DFT results

Calculations on As4In7Sb3 (space group R3, no. 146) with PET-OMat-S (machine-learned potential) yield a bulk elastic modulus of 43 GPa.
With GGA-PBEsol, we obtain for Hf4Ir3RhAs4 (space group P-43m) a bulk elastic modulus of 175 GPa.
With GGA-PBEsol, we obtain for CdPbSe2Sn2Te2 (space group Pmmm, no. 47) a bulk elastic modulus of 53 GPa.
Calculations on Al2PdZr2 (space group P4/mbm, no. 127) with SevenNet-l3i5 (machine-learned potential) (remark: doubtful: the cell is unstable against strain in DFT) yield a bulk elastic modulus of 106 GPa.
With SevenNet-l3i5 (machine-learned potential), we obtain for ordered Sn3.5Ge0.5Si3C (space group Pm, no. 6) a bulk elastic modulus of 56 GPa.
With GGA-PBEsol, we obtain for ScPdCu (space group Cmcm) a bulk elastic modulus of 128 GPa.
Calculations on AsNiO4 (space group I41md, no. 109) with MACE-MPA-0 (machine-learned potential) (remark: doubtful: the cell is unstable against strain in DFT) yield a bulk elastic modulus of 168 GPa.
With GFN1-xTB (tight binding), we obtain for ordered InAs0.2P0.6Sb0.2 (space group P1, no. 1) a bulk elastic modulus of 60 GPa.